First-principles data

According to LDA, an antiparallel bilayer of MoSe2 in AbA AcA stacking (sites lettered from the bottom, anions in capitals) (remark: not checked against measurements) has a total energy relative to the AbA BaB configuration of 76.65 meV per unit cell and an interlayer distance between facing atomic planes of 3.748 Å.
According to PBEsol on r²SCAN geometries, the recoil ejection of Cl from the surface of bare buckled-dimer Si(100)-p(2×2) + Cl (5.1 nm⁻²) (kick along the outward normal to the Cl atom, which has 1 Cl-Si bond to the surface and is outermost, 1.18 nm² cell at 0 K) (remark: the same calculation in r2SCAN missed its lab check on differences between elements' cohesive energies) has a rigid dissociation energy for loss of neutral Cl (no atoms relaxed) of 4.33 eV.
According to ωB97M-V//ωB97X-D3(BJ), the gas-phase dissociative ionization e⁻ + Si(iPr)F3 → Si(iPr)F2⁺ + F + 2 e⁻ (remark: not checked against measurements) has a reaction threshold energy from thermochemistry at 0 K of 14.31 eV.
According to PBEsol on HSE06 geometries, platinum substituting for gallium (Pt_Ga) in InGaZnO4 [P2/m] (Ga and Zn ordered in rows, charge 0, spin 1/2, about Cs symmetry, nucleus: Ga with 5 O at 1.91 to 2.02 Å, 3.14 Å from the atom with the most spin) (remark: the isotropic part lacks core polarization) has a ⁶⁹Ga isotropic hyperfine coupling of -21.7 MHz and a ⁶⁹Ga anisotropic hyperfine parameter b (A∥ = a + 2b) of 0.36 MHz.
According to r²SCAN with HSE06 band edges, vanadium (V, which isn't a vacancy) on La's site in hexagonal La2O3 [P-3m1] (with the pure elements as reservoirs) (remark: not checked against measurements) has an energy of defect formation with the Fermi level at the gap centre of 2.74 eV and a lowest-formation-energy charge state at midgap of 2 e.
At the HSE06 level, a pair made of an oxygen interstitial defect and a nitrogen interstitial defect (O_i–N_i) in 4H-SiC (4H polytype, charge +2, spin 1/2, about Cs symmetry, nucleus: C with 1 N at 1.43 Å, 1 O at 1.43 Å and 2 Si at 1.90 Å, 1.43 Å from the atom with the most spin) shows an A(¹³C) principal value (smallest in magnitude) of 12.3 MHz, a principal ¹³C hyperfine coupling constant of intermediate magnitude of -23.1 MHz, a ¹³C hyperfine tensor eigenvalue with the largest absolute value of -26.0 MHz and a core polarisation term of the ¹³C isotropic HFCC of -12.1 MHz.
According to r2SCAN, a pair made of a hydrogen interstitial defect and silicon substituting for gallium (H_i–Si_Ga) in GaN (charge 0, Cs symmetry, local vibrational mode: the 5th highest of 11) (remark: may lie within the host's longitudinal optical band) has a ²⁸Si→³⁰Si isotope shift of the harmonic frequency for the defect's Si atom of -5.0 cm^-1 and a harmonic wavenumber shift Δν for ¹⁵N-for-¹⁴N substitution at one nitrogen atom 1.82 Å from the defect's silicon of -3.6 cm^-1.
According to HSE06, N adatom on free-standing monolayer 2H-WS2 (remark: the same atoms are lower as another defect; such sites, shapes and spins missed their lab check) has a net atomic charge of N from Bader analysis, charge state 0 of -1.03 e, a total spin magnetization for charge state -1 of 0.0 μB, a d(N–S) to the nearest neighbour at q = -1 of 1.48 Å, a perpendicular height of the N atom above the sheet's outermost atomic plane for q = -1 of 1.49 Å and a net atomic charge of N from Bader analysis, charge state -1 of -1.39 e.
At the LC-ωPBE-D3(BJ)/SMD//B3LYP-D4 level, the aqueous cleavage of the Ge-Ge bond of GeH2(GeH3)-GeH3 (a cluster model of germanium) by F⁻ with NH4⁺ (3 further explicit waters, etchant at 1 mol/L, its parts already together, direct path with no adduct) (remark: this method missed its lab check; no saddle was found, so a constrained structure stands in for it) shows a Gibbs energy at 25 °C of transition state 1 (Ge–F formation with Ge–Ge scission) with respect to the infinitely separated reactants of 157.1 kJ mol⁻¹ and a free energy of the second transition state (formation of the Ge–O bond) relative to the isolated reactants at 25 °C of 162.6 kJ mol⁻¹.
According to DLPNO-CCSD(T)/CBS//B3LYP-D4 plus ωB97M-V/SMD solvation, the aqueous cleavage of the B-O bond of [BF(OH)2-OH]⁻ by HF (3 further explicit waters, etchant at 1 mol/L, dissociative path) (remark: this method missed its lab check) has a maximum Gibbs energy rise from the reactants or any minimum to a later transition state at 25 °C of 36.5 kJ mol⁻¹ and a log10 k (Eyring, per bond, k in s⁻¹, 25 °C, 1 M etchant) of 6.4.
According to r2SCAN, vacant O site near the boundary between non-crystalline Al2O3 and non-crystalline InGaZnO4 (0.6 Å into the amorphous Al2O3 from interface 1, total charge +1, reaction: H in the O vacancy → the vacancy + H on a nearby anion) (remark: one path at one site in one model; may include a change elsewhere in the stack; the products have a lower arrangement; only H's modes are counted; not checked against measurements) has a ZPE correction to the forward barrier (H) of -0.079 eV, a ZPE correction to the forward barrier (D) of -0.056 eV, a ΔE_ZPE,rev (H) of -0.190 eV, a ZPE correction to the reverse activation energy (D) of -0.135 eV, a reaction ZPE change, products minus reactants, with ¹H of 0.111 eV and a ZPE correction to the reaction energy (D) of 0.079 eV.
At the RPBE//r²SCAN+rVV10 level, the reaction HF(g) → F(surface) + 1/2 H2(g) on initially bare Si0.5Ge0.5(100), with buckled dimers (p(2×2)), after adsorbing 16.3 F per nm² (1.23 nm² cell) (remark: r2SCAN+rVV10 missed its lab check on metals; a rebuilt layer, which a real surface needn't reach; one random arrangement of the alloy) shows a mean ΔE_rxn from zero up to this coverage of -1.19 eV.